First-principles data

HSE06 gives Fe at the Al position (Fe_Al) in ordered AlSb0.125As0.875 (F-43m) (site 16e of an ordered alloy, neighbours 3×As and 1×Sb, ⟨d⟩ = 2.49 Å, all Δμ = 0 (elemental references)) (remark: a hybrid suits this metal reservoir poorly; not checked against measurements) a defect formation energy E^f for a mid-gap Fermi level of 1.49 eV, a most stable charge state with the Fermi level at midgap of -1 e, a defect formation energy at the valence band maximum (q = 0) of 1.54 eV and a defect formation energy at the valence band maximum (q = -1) of 2.32 eV.
r2SCAN+rVV10 with HSE06 band edges gives interstitial Ni (Ni_i) in 1T-hafnium(IV) sulfide (chemical potentials referenced to the elemental phases) (remark: a lower state may be missing; not checked against measurements) a defect formation energy E^f for a mid-gap Fermi level of -0.07 eV and a most stable charge state with the Fermi level at midgap of 0.00 e.
r2SCAN+rVV10 with HSE06 band edges gives Pt at the Cd position (Pt_Cd) in ordered Mg0.75Cd0.25Te (P-43m) (atomically ordered alloy, each species in equilibrium with its pure elemental phase) (remark: not checked against measurements) a defect formation energy E^f for a mid-gap Fermi level of 2.57 eV and a most stable charge state with the Fermi level at midgap of 0.00 e.
HSE06 predicts that interstitial K (K_i) in ordered Ga0.25Al0.75P (P-43m) (atomically ordered alloy, each species in equilibrium with its pure elemental phase) (remark: a lower state may be missing; not checked against measurements) has a defect formation energy E^f for a mid-gap Fermi level of 3.54 eV, a most stable charge state with the Fermi level at midgap of 1 e and a defect formation energy at the valence band maximum (q = +1) of 2.39 eV.
r2SCAN with HSE06 band edges gives Bi at the Sc position (Bi_Sc) in ordered Sc0.125Al0.875N (Cm) (ordered alloy, under the most favorable growth conditions for the defect, Δμ_Bi = 0 eV and Δμ_Sc = -3.33 eV relative to the elemental phases) (remark: the host itself is unstable; the chemical potentials are unsure; not checked against measurements) a defect formation energy E^f for a mid-gap Fermi level of 4.13 eV.
r2SCAN with HSE06 band edges predicts that Co at the Ga position (Co_Ga) in ordered Ga0.875Al0.125As (F-43m) (ordered-alloy cell, site 4a, As coordination number 4, mean distance to these As atoms 2.46 Å, with elemental reference states as the atomic chemical potentials) (remark: not checked against measurements) has a defect formation energy E^f for a mid-gap Fermi level of 1.29 eV and a most stable charge state with the Fermi level at midgap of -1 e.
rev-vdW-DF2 with HSE06 band edges gives Re at the Al position (Re_Al) in aluminium arsenide (chemical potentials referenced to the elemental phases) (remark: not checked against measurements) a defect formation energy E^f for a mid-gap Fermi level of 4.05 eV and a most stable charge state with the Fermi level at midgap of 0.00 e.
r2SCAN+rVV10 with HSE06 band edges gives Nb at the Ge position (Nb_Ge) in alpha-germanium(II) selenide (Pnma) (chemical potentials referenced to the elemental phases) (remark: not checked against measurements) a defect formation energy E^f for a mid-gap Fermi level of 0.20 eV and a most stable charge state with the Fermi level at midgap of 0.00 e.
r2SCAN with HSE06 band edges gives Ba at the Al position (Ba_Al) in ordered In0.25Al0.75P (P-43m) (atomically ordered alloy, each species in equilibrium with its pure elemental phase) (remark: not converged with the cell's size; not checked against measurements) a defect formation energy E^f for a mid-gap Fermi level of 2.11 eV and a most stable charge state with the Fermi level at midgap of -1 e.
r2SCAN with HSE06 band edges predicts that interstitial K (K_i) in tetragonal barium metatitanate (chemical potentials referenced to the elemental phases) (remark: the perfect host is probably unstable at 0 K; a lower state may be missing; not checked against measurements) has a defect formation energy E^f for a mid-gap Fermi level of 4.78 eV and a most stable charge state with the Fermi level at midgap of 1 e.
rev-vdW-DF2 with HSE06 band edges gives Bi at the Se position (Bi_Se) in ordered ZnSe0.25S0.75 (P-43m) (atomically ordered alloy, each species in equilibrium with its pure elemental phase) (remark: not checked against measurements) a defect formation energy E^f for a mid-gap Fermi level of 3.60 eV and a most stable charge state with the Fermi level at midgap of 0.00 e.
rev-vdW-DF2 with HSE06 band edges predicts that Fe at the Zr position (Fe_Zr) in ordered PbZr0.5Ti0.5O3 (R3m) (chemical potentials referenced to the elemental phases) (remark: not checked against measurements) has a defect formation energy E^f for a mid-gap Fermi level of 6.37 eV and a most stable charge state with the Fermi level at midgap of -1 e.
rev-vdW-DF2 with HSE06 band edges gives Ca on Ti's site in cubic SrTiO3 (Pm-3m) (with the pure elements as reservoirs) (remark: not checked against measurements) a defect formation energy E^f for a mid-gap Fermi level of 4.40 eV and a most stable charge state with the Fermi level at midgap of -2 e.
HSE06 gives interstitial K in alpha-AlF3 (R-3c) (with the pure elements as reservoirs) (remark: a lower state may be missing; not checked against measurements) a defect formation energy E^f for a mid-gap Fermi level of -0.56 eV, a most stable charge state with the Fermi level at midgap of 1 e and a defect formation energy at the valence band maximum (q = +1) of -5.83 eV.
rev-vdW-DF2 with HSE06 band edges predicts that interstitial Ag (Ag_i) in diarsenic triselenide (C2/m) (chemical potentials referenced to the elemental phases) (remark: a lower state may be missing; not checked against measurements) has a defect formation energy E^f for a mid-gap Fermi level of 0.45 eV and a most stable charge state with the Fermi level at midgap of 1 e.
HSE06 predicts that Cl on As's site in InAl3As4 (P-43m) (an ordered alloy, with the pure elements as reservoirs) (remark: not checked against measurements) has a defect formation energy E^f for a mid-gap Fermi level of 1.08 eV, a most stable charge state with the Fermi level at midgap of 2 e, a defect formation energy at the valence band maximum (q = +2) of -1.07 eV and a defect formation energy at the valence band maximum (q = 0) of 1.41 eV.